Calculated properties

Formula	Space group	System	Theory	Result
luzonite-type In3GaAs4	P-43m	-	G0W0 from r2SCAN (with r2SCAN's spin-orbit coupling added)	calculated Eg^dir (G0W0+SOC) 0.40 eV; calculated ΔEg (direct minus fundamental, SOC-corrected G0W0) 0.00 eV
tetragonal GaZn2AgS4	I-4	bands: hse06, direction: fastest, kelvin: 300, field: 20, length: 50	ensemble Monte Carlo (on r2SCAN's valleys corrected by HSE06)	electron peak velocity v_peak 1.82 10⁷ cm/s; electric field to reach 90% of the maximum electron drift velocity 47 kV/cm; electric field at peak electron drift velocity 63 kV/cm; relative decrease in electron velocity between the peak-velocity field and twice that field 27 %; electron drift velocity under an applied field of 20 kV/cm 0.875 10⁷ cm/s; electron ⟨E⟩ at 20 kV/cm 0.051 eV
orthorhombic InSmS3	Pmc2_1	-	r2SCAN	formation energy per atom -1.58 eV atom⁻¹
hexagonal IrMn3Nb2	P6_3/mmc	-	r2SCAN	calculated density 10.10 g/cm3; decomposition energy (negative if stable) 5 meV per atom; cohesive energy 5.24 eV atom⁻¹; electronic DOS g(EF) 0.64 per eV per atom